Calculated properties

Q: What does r2SCAN give for a Be dopant on a Si site next to a P dopant on a C site (Be_Si–P_C) in 4H-SiC (4H polytype, charge +1, on the Si site with 4 C at 1.89 to 1.90 Å and the C site with 4 Si at 1.89 Å) (remark: such values missed their lab check; the ground state's spin is unsure)?
A: The C 1s binding energy shift relative to defect-free bulk in the initial-state approximation (single atom 5.1 Å from the defect centre) is 0.47 eV.